crystal  case  theory  remark  uptake rate ratio, NH-covered TaN versus SiOCH (log10), at 250 °C  uptake rate ratio, NH-covered TaN versus SiOCH (log10), at 350 °C
θ-TaN(0001), with a full layer of NH in the places of the next N versus methylated amorphous SiO2 (a model of SiOCH), with 2.8 Si-CH3 and 1.4 OH per nm²  initial uptake of bis(ethylcyclopentadienyl)ruthenium with no inhibitor, precursor partial pressure 10 Pa  transition-state theory on rev-vdW-DF2//r2SCAN+rVV10 (no better than guessing on published processes)  this method missed its lab check on sticking probabilities; first steps on ideal surfaces, not a film's selectivity; one patch of a glass that a learned potential made; the slab may have a lower form; this approach missed its lab check on selectivity; uptake on SiOCH may be too high  -9.6  -8.5